Computed values

* third transition state in the aqueous cleavage of the Ge-O bond of Ge(OH)3-OSiH3 (a cluster model of SiGe's oxide) by oxalic acid, 3 further explicit waters, etchant at 1 mol/L, associative path; at this point: Ge-O forms and 3 H transfers: B3LYP-D4/C-PCM length of the Ge–O bond to the leaving group 1.801 Å, absolute value of the imaginary frequency 507 cm^-1, length of the forming Ge–O bond 2.315 Å, angle θ between the incipient bond and the bond to the leaving group (LG) 170 deg
* hydroxylated hexagonal La2O3(0001) at a coverage of 10.0 OH per nm², band of the O-H stretch of weakly hydrogen-bonded OH bonded to three La (the lower in wavenumber of 2 such; one mode per cell), cell covering 1.2 square nanometres: r2SCAN+rVV10 (remark: such values missed their lab check in r2SCAN+rVV10; one of several forms of this termination; rough for a hydrogen-bonded group) Morse-corrected vibrational frequency 3527 cm^-1
* amorphous indium gallium zinc oxide with an atomic ratio of In:Ga:Zn = 2:1:2, In atom (with a share of the trapped electrons; neighbours O at 2.17, 2.20 and 2.42 Å; nearest metal Ga at 3.08 Å; 2.93 Å from the defect) at interstitial H (charge -1; as a hydroxyl; nearest metals In at 2.6 Å, In at 2.6 Å, Zn at 2.8 Å, In at 2.9 Å and Zn at 3.1 Å): HSE06 on r2SCAN geometries (remark: such values missed their lab check, which had only other elements; a learned potential made the glass; it may ionize in a larger cell; metals trap two of the electrons, and in HSE06 such forms are almost never as stable as charge +1) C_Q(¹¹⁵In) -320 MHz, electric field gradient asymmetry parameter 0.65
* ZnTe (space group F-43m), Sb dopant on a Zn site (Sb(Zn)), total magnetic moment 0 μB for q = +1 and 1 μB for q = 0: DD-r2SCAN (remark: one vibration describes it poorly; such barriers missed their lab check, and real ones can be far lower) Marcus barrier for electron capture in charge state +1 0.05 eV
* bare monoclinic HfO2(001), B atom (bonded to 3 F, and to O of the surface) of intact adsorbed BF3, coverage 0.95 per nm²: r2SCAN ΔSCF on r2SCAN+rVV10 geometries (remark: not checked against measurements; the surface is metastable, as it has a lower form; partly dissociated, with a bond stretched by over 18%; at best metastable, as a reacted form is lower; a bond of the surface opens) B 1s binding energy shift relative to B bonded to 3 F in gas-phase BF3 -2.80 eV, initial-state component of the B 1s binding energy shift with respect to B coordinated by 3 F atoms in gaseous BF3 -0.32 eV, final-state effect on the B 1s core-electron binding energy shift from B bonded to 3 F in gaseous BF3 -2.48 eV
* zinc-blende GaSb (space group F-43m), Ti on Ga's site, in its lowest form at each charge: r2SCAN meta-GGA (remark: not checked against measurements) relaxation volume in charge state 0 7.8 Å³, lowest (most negative or least positive) strain derivative of the formation energy among defect orientations, (001) biaxial tension, q = 0 -39 meV/%, largest (most positive or least negative) strain derivative of the formation energy among defect orientations, (001) biaxial tension, q = 0 -11 meV/%, strain derivative of the defect formation energy for uniaxial stress along [110] (tensile strain positive), charge state 0, minimum over defect orientations -19 meV/%, strain derivative of the defect formation energy for uniaxial stress along [110] (tensile strain positive), charge state 0, maximum over defect orientations -5 meV/%
* a-In-Ga-Zn-O (In:Ga:Zn = 2:1:3) containing an O_i defect, at a site where it rests at charge 0 as a peroxide ion, with O bonded to Zn at 2.01 Å, Ga at 2.13 Å, Zn at 2.39 Å, and O bonded to Zn at 1.98 Å, Zn at 2.09 Å, In at 2.50 Å, Fermi level at the conduction band minimum, against ½O2: HISS (remark: a learned potential made the glass; not checked against measurements, and a related check on crystals missed; a single hole may be bound too weakly; one site in one model) charged-state formation energy (q = -1) -0.01 eV
* gaseous Mn(MeCp), name: (methylcyclopentadienyl)manganese: G0W0@ωB97X-D3(BJ)//ωB97X-D3(BJ) (remark: not checked against measurements) binding energy of the occupied level numbered 25 from the HOMO, degenerate sets counted once 23.8 eV, binding energy of the occupied level numbered 26 from the HOMO, degenerate sets counted once 26.8 eV
* β-Si3N4(0001) with a mixed termination of 6.0 NH and 6.0 F per nm², etch step (*N)2(*NH)SiF + HF(g) + HF(g) → (*N)(*NH)SiF2 + *NH + HF(g) (HF breaking the Si-N back bond (to *N), with a second HF as the proton's relay), computational cell spanning 1.50 nm² in the surface plane: transition-state theory on r2SCAN+rVV10 (remark: this method missed its lab check on barriers; the saddle may be that of another motion) log10 k (k in s⁻¹, reaction from the adsorbed state, 25 °C) -3.8, log10 k (k in s⁻¹, reaction from the adsorbed state, 250 °C) 2.7, log10 k (k in s⁻¹, reaction from the adsorbed state, 600 °C) 6.1
* rock-salt MgO, Na–Ti defect pair (Na(Mg)–Ti(Mg)), charge 0, spin 1/2, about Cs symmetry, nucleus: O with 5 Mg at 2.11 to 2.13 Å and 1 Ti at 2.12 Å, 2.12 Å from the atom with the most spin: DD-PBE0 on HSE06 geometries ¹⁷O Fermi contact term 0.77 MHz, anisotropic part b of the ¹⁷O hyperfine interaction (A∥ = a_iso + 2b) -3.20 MHz, ¹⁷O quadrupolar coupling constant CQ -0.70 MHz, integrated spin magnetization in the atom's Voronoi volume 0.022 electrons
* ZrHfO4 (space group Pc), C–Mg defect pair (C(O)–Mg(Hf)), polar orthorhombic phase, Hf and Zr in alternate (001) planes, charge +1, spin 1/2, on the O site with 2 Hf and 1 Zr at a mean 2.11 Å, about C1 symmetry, nucleus: O with 1 Mg at 2.03 Å, 2 Zr at 2.15 to 2.17 Å and 1 Hf at 2.22 Å, 3.22 Å from the atom with the most spin: r2SCAN on HSE06 geometries (remark: this charge is never the stable one) ¹⁷O quadrupolar coupling constant CQ 1.37 MHz, integrated spin magnetization in the atom's Voronoi volume 0.019 electrons
* amorphous SiC:H dielectric whose H atomic fraction is 42% (represented by Si40C44H60), reaction Si-Si + CH3OH → Si-OCH3 + H-Si of one molecule with one Si-Si bond, at one representative 2.47 Å bond, attacked Si coordinated to 3 C and 1 Si, leaving Si coordinated to 3 C and 1 Si at 94°, 119° and 126° to that bond: transition-state theory on r2SCAN+rVV10 (remark: not checked against measurements; the glass is a bond-switching model; no tunnelling or back reaction) log₁₀ A (pre-exponential factor A in s⁻¹, with zero-point correction, 25 °C) 15.2, log10 rate coefficient (s⁻¹, molecule already at the bond, 400 °C) 7.1, log10 per-bond rate (s⁻¹, equilibrated with 1 bar of gas, 400 °C) -18.3, log₁₀ A (pre-exponential factor A in s⁻¹, with zero-point correction, 400 °C) 13.9, log10 rate coefficient (s⁻¹, molecule already at the bond, 900 °C) 9.6, log10 per-bond rate (s⁻¹, equilibrated with 1 bar of gas, 900 °C) -9.0
* N dangling bond (backed by three Ga) near the interface of SiO2 on the polar faces of GaN, 0.9 Å into the GaN from interface 2, the N face, (000-1), of GaN against SiO2, total charge 0, reaction: N-H → bare N + H on a nearby anion: RPBE (remark: one path at one site in one model; not checked against measurements) forward energy barrier 1.02 eV
* gaseous InMe(dmae), name: (2-dimethylaminoethoxo)(methyl)indium: G0W0@ωB97X-D3(BJ)//ωB97X-D3(BJ) (remark: not checked against measurements) binding energy of the occupied level numbered 25 from the HOMO, degenerate sets counted once 23.5 eV, binding energy of the occupied level numbered 26 from the HOMO, degenerate sets counted once 23.8 eV, binding energy of the occupied level numbered 27 from the HOMO, degenerate sets counted once 23.9 eV, binding energy of the occupied level numbered 28 from the HOMO, degenerate sets counted once 28.8 eV, binding energy of the occupied level numbered 29 from the HOMO, degenerate sets counted once 29.6 eV
* diffusion of the pair of substitutional Nb and a vacancy on Ni sites along the Σ5 (310)[001] symmetric tilt grain boundary in CsCl-type NiAl: RPBE (remark: not checked against measurements; a lower path may exist) migration energy barrier in the [001] direction 1.94 eV, migration energy barrier in the [1-30] direction 4.21 eV, lowest-direction migration energy relative to bulk -0.42 eV, migration barrier in the easiest direction minus the bulk's, plus the segregation energy -2.31 eV
* α-AlF3(01-12) with one added AlF3 unit, ligand transfer F* + TiCl4 → Cl* + TiFCl3, which hands Cl to the added Al atom (originally bonded to 5 F; already with 2 Cl in place of as many F), 1.92 nm² cell: HSE06-D3(BJ)//r2SCAN+rVV10 (remark: not checked against measurements) ΔE_ads before reaction (negative if bound) -1.59 eV
* TiN (space group Fm-3m), A step (close-packed, with a square microfacet) on the N-ended (111) surface, single-layer height, without reconstruction: DFT (PBEsol) (remark: not checked against measurements; the unreconstructed terrace may be unstable against steps; fitted to a few narrow terraces) step interaction parameter A (E_int/L = A/w² for step length L and terrace width w) 1941 meV Å
* R3m InGaZnO4 with 11.1% of the Ga atoms replaced by Se (1.4×10²¹ cm⁻³), crystal with separate Ga and Zn layers, neutral dopants in a periodic supercell, undoped r2SCAN lattice parameters, Cs site symmetry, without SOC: HSE06 on r2SCAN geometries (remark: not checked against measurements; another form is close in energy, and other methods may prefer it) theoretical average energy of the next-to-lowest majority-spin dopant-induced band in the gap, from the valence band edge 1.13 eV, theoretical second-lowest majority-spin gap impurity band minimum relative to the VBM 1.10 eV, theoretical upper edge of the second-lowest majority-channel impurity band within the gap, above the valence-band edge 1.17 eV, occupation of the second majority-spin in-gap impurity band counted up from the lowest 100 %, fraction of the second-lowest majority-spin impurity band in the gap localized on Se 44 %, weight of the second-lowest majority-spin in-gap impurity band on the atoms neighboring Se 37 %
* glassy GeS2, one N2 molecule, at one supercell's bottleneck, with a closest N–S contact of 2.93 Å and its centre 2.5 Å from the nearest atom of the empty host: r2SCAN+rVV10 (remark: a learned potential made the glass) hop length d over the migration barrier 8.6 Å, maximum displacement of any glass atom between the initial and final states of the hop 0.3 Å, migration energy Em for that individual jump from its shallower side, computed with coarser settings 0.41 eV, migration energy Em for that individual jump from its deeper side, computed with coarser settings 0.76 eV
* amorphous indium gallium zinc oxide with an atomic ratio of In:Ga:Zn = 1:4:1, O atom (bonded to 3 Ga at 1.85 to 1.91 Å), melt-quench model no. 6, without defects: r2SCAN meta-GGA (remark: such values missed their lab check; a learned potential made the glass) ¹⁷O quadrupolar coupling constant C_Q 7.09 MHz, electric field gradient asymmetry parameter 0.12
* ZnInGaO4 (space group R3m), Sb on In's site, ordered model, charge +2, no free-carrier scattering, 1e20 defects/cm³: r2SCAN + T-matrix and Boltzmann transport (remark: this method missed its lab check on dopants that give free carriers; the defect's scattering is probably a little low; the real, disordered material conducts heat much less well) mode-averaged phonon-defect scattering rate at 0.5 THz with only the interatomic force constants (IFCs) perturbed 0.014 ns⁻¹, mode-averaged phonon-defect scattering rate at 1 THz with only the interatomic force constants (IFCs) perturbed 0.20 ns⁻¹, mode-averaged phonon-defect scattering rate at 1.5 THz with only the interatomic force constants (IFCs) perturbed 0.95 ns⁻¹, mode-averaged phonon-defect scattering rate at 2 THz with only the interatomic force constants (IFCs) perturbed 3.0 ns⁻¹
* gaseous WFCl2, name: dichlorofluorotungsten: binary-encounter-Bethe (BEB) theory on Hartree-Fock orbitals with an ωB97M-V threshold (remark: not checked against measurements) electron-impact TICS at 10 eV 0.0900 Å²
* the aqueous cleavage of the Si-Si bond of Si(SiH3)F2-SiH3 (a cluster model of silicon) by F⁻, 6 further explicit waters, etchant at 1 mol/L, an alternative to the lowest path found, associative path: LC-ωPBE-D3(BJ)/SMD//B3LYP-D4 (remark: this method missed its lab check) effective activation Gibbs energy at 25 °C (maximum rise above the lowest preceding minimum, reactants included) 75.9 kJ mol⁻¹
* reactant complex of the gas-phase oxidative addition Ru(chd)(CO)2 + HBr → RuH(chd)Br(CO)2, singlet; chd: 1,3-cyclohexadiene: ωB97X-D3(BJ) Br-H bond length (bond that breaks during the reaction) 1.43 Å, MBO(Br–H) for the bond broken during the reaction 0.95, separation of the ruthenium and bromine atoms between which the reaction forms a bond 2.62 Å, Mayer bond order of the Ru–Br bond formed in the reaction 0.40, separation of the ruthenium and hydrogen atoms between which the reaction forms a bond 3.30 Å, Mayer bond order of the Ru–H bond formed in the reaction 0.00
* RuSi (space group Pm-3m), Ir dopant on a Ru site (Ir(Ru)), rich limits from the elemental reference phases or the onset of spontaneous vacancy formation, neglecting secondary compound phases: r2SCAN meta-GGA (remark: not checked against measurements) solution energy of Ir under Ru-rich conditions, relative to bulk Ir -0.47 eV, solution energy of Ir under Si-rich conditions, relative to bulk Ir -0.74 eV
* reaction N2H4* + Br* → NH2NH* + HBr* on Mo(321) precovered with 6.3 Br per nm², 1.11 nm² of surface per periodic cell: rev-vdW-DF2 (remark: not checked against measurements) reaction energy with each species adsorbed separately 1.20 eV
* interstitial hydrogen in amorphous indium–gallium–tin–zinc oxide, In:Ga:Sn:Zn = 2:1:1:2, 145-atom supercell, sample 3: HSE06 + transition-state theory with r2SCAN prefactors (remark: a learned potential made the glass; the activation energy is too high, to judge by measurements on In-Ga-Zn oxides) Ea from an Arrhenius fit of the defect diffusivity over 100–400 °C, charge state +1 0.97 eV, log10 of the diffusion pre-exponential factor D0 in cm²/s, charge state +1, 100 to 400 °C -1.6
* TS of the protolysis Ir(CH3O)F5(g) + CH3OH(g) → Ir(CH3O)2F4(g) + HF(g), quartet path, step 2 of 2: ωB97X-D3(BJ) separation of the hydrogen and fluorine atoms between which the reaction forms a bond 0.94 Å, Mayer bond order of the H–F bond formed in the reaction 0.92
* Si vacancy near the SiO2/relaxed Si0.5Ge0.5(001) interface, 0.8 Å into the Si0.5Ge0.5 from interface 2, at a site bonded to 1 Ge + 2 O + 1 Si, Fermi level at the VBM of Si0.5Ge0.5, against Si: HSE06 hybrid DFT (remark: one site in one model; not checked against measurements) ΔHf (q = 0) 2.70 eV
* EtOH adsorbed on GaN(0001), with three Cl for every four top Ga atoms, molecular adsorption, coverage 0.95 nm⁻²: HSE06-D3//r2SCAN+rVV10 (remark: not checked against measurements; the slab has an unscreened polarization field; a bond of the surface opens) E_slab+ads − E_slab − E_ads,free -0.80 eV
* Ge4SeS3 (space group P-1), P at an interstitial site (P(i)), alloy with an ordered atomic arrangement: r2SCAN+rVV10 phosphorus Bader net charge at a total defect charge of +3 0.66 e, phosphorus Bader net charge at a total defect charge of +1 -0.03 e, phosphorus Bader net charge at a total defect charge of -1 -0.08 e
* amorphous Ga-Zn-O with Ga:Zn = 5:1, O atom (bonded to 3 Ga; 2.47 Å from the defect) at an O vacancy (charge +2; the missing O was bonded to 3 Ga; nearest metals Ga at 2.3 Å, Ga at 2.3 Å, Ga at 2.9 Å, Ga at 3.0 Å and Zn at 3.3 Å): LAK on r2SCAN geometries (remark: such values missed their lab check; a learned potential made the glass; includes a lasting rearrangement of the glass) ¹⁷O quadrupolar coupling constant C_Q 5.38 MHz